Computed values

crystal & symmetry & system & theory & remark & result \\
\hline
La3CaMg2 & P4/mmm & - & r²SCAN & - & ρ$_{calc}$ 4.059 g/cm³; mean nearest-neighbor separation 3.485 Å; unit-cell parameter a 4.017 Å; unit cell dimension c 12.82 Å; average distance from the La site to its first coordination shell 3.685 Å \\
Zr$_{6}$Cr$_{3}$NiIr$_{2}$ & Cmmm & - & r²SCAN & - & ρ$_{calc}$ 9.111 g/cm³; mean nearest-neighbor separation 2.816 Å; unit-cell parameter a 4.614 Å; cell parameter along the b axis 13.83 Å; unit cell dimension c 6.547 Å; mean distance between the nickel site and the 14 closest atoms 3.007 Å \\
In$_{2}$Ga$_{5}$P$_{3}$As$_{4}$ & R3m & - & r²SCAN & - & ρ$_{calc}$ 4.955 g/cm³; mean nearest-neighbor separation 2.440 Å; unit-cell parameter a 4.033 Å; unit cell dimension c 69.29 Å; mean distance between the arsenic site and the 4 closest atoms 2.474 Å \\
Ge$_{2}$C & Imm2 & - & r²SCAN & - & ρ$_{calc}$ 5.797 g/cm³; mean nearest-neighbor separation 2.065 Å; unit-cell parameter a 3.469 Å; cell parameter along the b axis 10.48 Å; unit cell dimension c 4.957 Å; mean distance between the carbon site and the 4 closest atoms 2.042 Å \\
Nb2TaMo2 & I4/mmm & - & r²SCAN & - & ρ$_{calc}$ 10.94 g/cm³; mean nearest-neighbor separation 2.784 Å; unit-cell parameter a 3.218 Å; unit cell dimension c 16.38 Å; mean distance between the tantalum site and the 8 closest atoms 2.846 Å \\
TiV$_{3}$Rh$_{2}$Pt$_{2}$ & Fmmm & - & r²SCAN & - & ρ$_{calc}$ 11.82 g/cm³; mean nearest-neighbor separation 2.693 Å; unit-cell parameter a 7.518 Å; cell parameter along the b axis 7.713 Å; unit cell dimension c 7.722 Å; average distance from V to its 12 nearest neighbors 2.705 Å \\
Sn2ZrS3Te3 & P3m1 & - & rVV10 & - & ρ$_{calc}$ 5.314 g/cm³; mean nearest-neighbor separation 2.789 Å; unit-cell parameter a 3.917 Å; unit cell dimension c 18.99 Å; mean distance between the tin site and the 6 closest atoms 2.828 Å \\
lanthanum tungsten nitride & Cmcm & - & r²SCAN & - & ρ$_{calc}$ 7.909 g/cm³; mean nearest-neighbor separation 1.982 Å; unit-cell parameter a 3.527 Å; cell parameter along the b axis 13.75 Å; unit cell dimension c 6.317 Å; average distance from La to its 7 nearest neighbors 2.561 Å \\
Na$_{3}$LuO$_{3}$ & Pm$\bar{3}$m & - & r²SCAN & - & ρ$_{calc}$ 5.032 g/cm³; mean nearest-neighbor separation 2.292 Å; unit-cell parameter a 4.584 Å; mean distance between the lutetium site and the 6 closest atoms 2.292 Å \\
LiCu$_{2}$SbS$_{4}$ & I$\bar{4}$2m & - & r²SCAN & - & ρ$_{calc}$ 3.967 g/cm³; mean nearest-neighbor separation 2.326 Å; unit-cell parameter a 5.490 Å; unit cell dimension c 10.67 Å; mean distance between the antimony site and the 4 closest atoms 2.400 Å \\
ordered Mg$_{0.25}$Zn$_{0.75}$O & Pm & - & r²SCAN & - & ρ$_{calc}$ 5.000 g/cm³; mean nearest-neighbor separation 1.968 Å; unit-cell parameter a 5.182 Å; cell parameter along the b axis 3.251 Å; unit cell dimension c 5.608 Å; interaxial angle β in the conventional cell 90.00 ° \\
SrPdO3 & C2/m & - & r²SCAN & - & ρ$_{calc}$ 5.920 g/cm³; mean nearest-neighbor separation 2.108 Å; unit-cell parameter a 9.674 Å; cell parameter along the b axis 5.434 Å; unit cell dimension c 5.335 Å; interaxial angle β in the conventional cell 104.4 ° \\
Cs$_{2}$LiGaCl$_{6}$ & P$\bar{3}$m1 & - & r²SCAN & - & ρ$_{calc}$ 3.337 g/cm³; mean nearest-neighbor separation 2.647 Å; unit-cell parameter a 7.246 Å; unit cell dimension c 6.076 Å; mean distance between the gallium site and the 6 closest atoms 2.383 Å \\
GaSc$_{4}$InN$_{6}$ & P3m1 & - & r²SCAN & - & ρ$_{calc}$ 5.515 g/cm³; mean nearest-neighbor separation 2.227 Å; unit-cell parameter a 3.176 Å; unit cell dimension c 15.46 Å; mean distance between the gallium site and the 6 closest atoms 2.176 Å \\
Cd3SnTe4 & R-3m & - & r²SCAN & - & ρ$_{calc}$ 6.923 g/cm³; mean nearest-neighbor separation 3.052 Å; unit-cell parameter a 4.345 Å; unit cell dimension c 42.52 Å; mean distance between the cadmium site and the 6 closest atoms 3.052 Å \\
ordered K$_{0.5}$Rb$_{0.5}$AlS$_{2}$ & Pm & - & HSE06 & - & ρ$_{calc}$ 2.026 g/cm³; mean nearest-neighbor separation 2.502 Å; unit-cell parameter a 7.010 Å; cell parameter along the b axis 5.809 Å; unit cell dimension c 7.034 Å; interaxial angle β in the conventional cell 118.6 ° \\
ordered Ba$_{1.5}$Sr$_{0.5}$BiInS$_{5}$ & Cm & - & r²SCAN & - & ρ$_{calc}$ 4.984 g/cm³; mean nearest-neighbor separation 2.684 Å; unit-cell parameter a 18.31 Å; cell parameter along the b axis 4.167 Å; unit cell dimension c 12.82 Å; interaxial angle β in the conventional cell 90.70 ° \\
SnCu & R$\bar{3}$m & - & r²SCAN & - & ρ$_{calc}$ 8.117 g/cm³; mean nearest-neighbor separation 2.747 Å; unit-cell parameter a 3.298 Å; unit cell dimension c 11.88 Å; shortest distance between tin and a neighbouring atom 2.747 Å \\
MgAgPdAu & Pmmm & - & r²SCAN & - & ρ$_{calc}$ 11.04 g/cm³; mean nearest-neighbor separation 2.831 Å; unit-cell parameter a 3.942 Å; cell parameter along the b axis 4.064 Å; unit cell dimension c 4.088 Å; mean distance between the silver site and the 12 closest atoms 2.851 Å \\
Ba$_{2}$ScZrO$_{6}$ & Fm$\bar{3}$m & - & r²SCAN & - & ρ$_{calc}$ 5.682 g/cm³; mean nearest-neighbor separation 2.270 Å; unit-cell parameter a 8.399 Å; mean distance between the zirconium site and the 6 closest atoms 2.093 Å \\
MnAlTe & F$\bar{4}$3m & - & PBEsol & not the ground state & ρ$_{calc}$ 5.297 g/cm³; mean nearest-neighbor separation 2.773 Å; unit-cell parameter a 6.405 Å; mean distance between the aluminum site and the 8 closest atoms 2.773 Å \\
ZrIrCoAl & F-43m & +1.2% biaxial strain in the (001) plane & r²SCAN & - & ρ$_{calc}$ 10.03 g/cm³; mean nearest-neighbor separation 2.708 Å; shortest Ir nearest-neighbour distance 2.708 Å; longest center-to-vertex distance in the Ir coordination polyhedron 2.708 Å; perpendicular strain ε$_{⊥}$ along the (001) normal -1.197 % \\
FeCo5Al3Si3 & Imm2 & - & r²SCAN & doubtful & ρ$_{calc}$ 6.623 g/cm³; mean nearest-neighbor separation 2.400 Å; unit-cell parameter a 3.941 Å; cell parameter along the b axis 11.82 Å; unit cell dimension c 5.549 Å; average distance from Co to its 8 nearest neighbors 2.410 Å \\
sodium hydrogen selenide & Amm2 & - & rev-vdW-DF2 & - & ρ$_{calc}$ 2.743 g/cm³; mean nearest-neighbor separation 1.995 Å; unit-cell parameter a 4.168 Å; cell parameter along the b axis 4.308 Å; unit cell dimension c 6.945 Å; mean distance between the sodium site and the 14 closest atoms 3.350 Å \\